compound; system; functional; result
first intermediate in the aqueous cleavage of the Si-N bond of Si(NH2)2F-NHSiH3 (a cluster model of silicon nitride) by H2O2 (keeping its O-O bond); "3 further explicit waters, etchant at 1 mol/L, associative path; at this point: adduct"; ωB97M-V/SMD//B3LYP-D4; "WBI of the Si–N bond to the leaving group 0.77; intrinsic atomic orbital (IAO) charge on the Si center 1.79 e; net atomic charge of the leaving N from IAO population analysis -1.18 e; Wiberg bond order of the new Si–O bond 0.37"
TS2 for HF-assisted Si–N hydrolysis of Si(NHSiH3)3-NH2 (Si3N4 cluster model) in water; "3 further explicit waters, etchant at 1 mol/L, associative path; at this point: Si-N breaks"; ωB97M-V/SMD//B3LYP-D4; "WBI of the Si–N bond to the leaving group 0.20; intrinsic atomic orbital (IAO) charge on the Si center 1.74 e; net atomic charge of the leaving N from IAO population analysis -0.81 e"
first activated complex in the rupture of the Si–N bond of Si(NH2)F2–N(SiH3)2 (a cluster mimicking silicon nitride) by OH⁻ in aqueous medium; "3 further explicit waters, etchant at 1 mol/L, associative path; at this point: Si-O forms and H transfer"; ωB97M-V/SMD//B3LYP-D4; "WBI of the Si–N bond to the leaving group 0.76; intrinsic atomic orbital (IAO) charge on the Si center 1.92 e; net atomic charge of the leaving N from IAO population analysis -1.34 e; Wiberg index of the developing Si···O bond 0.14"
third intermediate in the aqueous cleavage of the Si-N bond of SiF3-N(SiH3)2 (a cluster model of silicon nitride) by water (helped by NH4⁺); "3 further explicit waters, etchant at 1 mol/L, associative path; at this point: adduct"; ωB97M-V/SMD//B3LYP-D4; "WBI of the Si–N bond to the leaving group 0.43; intrinsic atomic orbital (IAO) charge on the Si center 1.99 e; net atomic charge of the leaving N from IAO population analysis -1.11 e; Wiberg bond order of the new Si–O bond 0.73"
the first transition state in the aqueous cleavage of the Si-N bond of Si(OH)3-NHSiH3 (a cluster model of silicon nitride) by water (helped by HF); "3 further explicit waters, etchant at 1 mol/L, associative path; at this point: Si-O forms"; ωB97M-V/SMD//B3LYP-D4; "WBI of the Si–N bond to the leaving group 0.50; intrinsic atomic orbital (IAO) charge on the Si center 1.88 e; net atomic charge of the leaving N from IAO population analysis -0.94 e; Wiberg index of the developing Si···O bond 0.19"
second intermediate in the aqueous cleavage of the Si-N bond of Si(NHSiH3)2F-NHSiH3 (a cluster model of silicon nitride) by HF with H3O⁺; "3 further explicit waters, etchant at 1 mol/L, its parts already together, associative path; at this point: adduct"; ωB97M-V/SMD//B3LYP-D4; "WBI of the Si–N bond to the leaving group 0.80; intrinsic atomic orbital (IAO) charge on the Si center 1.83 e; net atomic charge of the leaving N from IAO population analysis -1.17 e"
fifth transition state in the aqueous cleavage of the Si-N bond of SiF3-NHSiH3 (a cluster model of silicon nitride) by water (helped by H2PO4⁻); "3 further explicit waters, etchant at 1 mol/L, associative path; at this point: Si-O breaks"; ωB97M-V/SMD//B3LYP-D4; "WBI of the Si–N bond to the leaving group 0.53; intrinsic atomic orbital (IAO) charge on the Si center 1.99 e; net atomic charge of the leaving N from IAO population analysis -0.96 e"
the second intermediate in the aqueous cleavage of the Si-N bond of Si(NH2)3-NHSi(OH)3 (a cluster model of silicon nitride) by F⁻; "3 further explicit waters, etchant at 1 mol/L, associative path; at this point: adduct"; ωB97M-V/SMD//B3LYP-D4; "WBI of the Si–N bond to the leaving group 0.73; intrinsic atomic orbital (IAO) charge on the Si center 1.76 e; net atomic charge of the leaving N from IAO population analysis -1.22 e; Wiberg bond order of the new Si–F bond 0.47"